r2SCAN+rVV10 run on La4SbAsTe2 (No. 10) finished: intensity reflection coefficient at 450 nm = 30 %, intensity reflection coefficient at 550 nm = 29 %, intensity reflection coefficient at 633 nm = 26 %, intensity reflection coefficient at 650 nm = 25 %